Computed values

1. orthorhombic Mg₃Au₂Zn₂ [Cmmm]: r²SCAN second-order elastic constant C11 131 GPa, second-order elastic constant C12 69.5 GPa, second-order elastic constant C13 65.4 GPa, second-order elastic constant C22 158 GPa, second-order elastic constant C23 45.4 GPa, second-order elastic constant C33 100 GPa
2. orthorhombic Sr₃Pd₂Au [Cmmm]: r²SCAN CIELAB lightness L* 79, a* -1, b* value 7, CIELAB chroma C* 7
3. monoclinic Cu₅O(PO₄)₃ [P2₁/m]: r²SCAN mean Bader effective charge QB of Cu 1.31 e, mean Bader effective charge QB of P 3.87 e, mean Bader effective charge QB of O -1.40 e
4. trigonal CaSb₄Te₇ [P3̄m1]: r2SCAN+rVV10 valence-band separation Ev1 − Ev2 0.19 eV